InS (indium monosulfide) [P3m1] by r2SCAN -> calculated Kane parameter Ep for the transition across the lowest direct bandgap 2.50 eV
ordered Hf0.875Zr0.125O2 [P1], gap: HSE06, wavelength: 532, thickness: 500 by r2SCAN -> calculated Kane parameter Ep for the transition across the lowest direct bandgap 0.00 eV